Calculated properties

We ran the RPA on formation and cohesion (on r2SCAN's orbitals) on LiMgAs [F-43m] and found that its cohesive energy in the random-phase approximation is 2.77 eV/atom.
When Cd2MnTe3 [P3m1] is calculated with DFT (r2SCAN), the mean atomic volume is 34.0 Å³/atom.
When BiSiTe3 [P-31m] is calculated with r2SCAN+rVV10, the bulk modulus K is 23 GPa.
When Ba$_3$O$_7$Ru$_2$ [I4/mmm] (j: 0.31, double counting: following, bands: pbesol, kelvin: 600) is calculated with PBEsol+DMFT at 600 K with J = 0.31 eV, paramagnetic, the paramagnetic DMFT band gap is 0.0 eV, the DMFT mass enhancement is 1.73, the electronic specific heat coefficient γ per formula unit from dynamical mean-field theory is 46.7 mJ/(mol K²), the largest screened local moment along one axis from paramagnetic DMFT is 0.76 μ_B and the maximum instantaneous local moment along a single axis (DMFT) is 1.617 μ_B.
When Fe$_3$Mo$_2$Si [P6$_3$/mmc] is calculated with DFT (r2SCAN), the modulus of rigidity is 123 GPa and the elastic modulus (E) is 311 GPa.
When Fe15GaGe4 [P4/mmm] is calculated with DFT (r2SCAN), the computed electronic band gap is 0.00 eV.
We ran DFT (r2SCAN) on BeCaO$_2$ [I$\bar{4}$2d] and found that its computed electronic band gap is 5.48 eV.
We ran AFQMC on cohesion (against r2SCAN+rVV10) on ordered Cd$_{0.5}$Zn$_{0.5}$Se [P$\bar{4}$m2] and found that its AFQMC correction to the cohesive energy is -0.16 eV/atom.
We ran PBEsol+DMFT at 600 K with a fixed double counting on Fe3B4 [Immm] and found that its magnetic-ion PDOS normalized to the total DOS at the poorer DMFT gap edge (0 when the gap is absent or determined by a wide band) is 0.00 % and its mean long-time local moment on iron in dynamical mean-field theory is 0.81 μ_B.
We ran hybrid DFT (HSE06) on NaCaP [P-62m] and found that its computed direct band gap is 2.05 eV.
We ran the RPA on a second structure type (on r2SCAN's orbitals) on KScTe$_2$ [R$\bar{3}$m] and found that its relative RPA total energy of the chalcopyrite-type structure is 224 meV/atom and its absolute value of ΔE$_{RPA}$ relative to the chalcopyrite-type structure is 224 meV/atom.
When Y2TeSe [R3m] is calculated with DFT (r2SCAN), the mean atomic volume is 26.6 Å³/atom.